First-principles data

TaNbN2 (P4/mmm) by PBEsol => volume 10.5 A^3/atom
GdNi9Al2 (R-3m, no. 166) by PBE+U => volume 12.8 A^3/atom
IrMoO5 (Pmma, no. 51), [001]–[010] shear strain: +1.2% by PBEsol => calculated band gap 0.00 eV
MoCoNiSi6 (I4mm), +1.5% biaxial strain in the (001) plane by PBE => volume 14.2 A^3/atom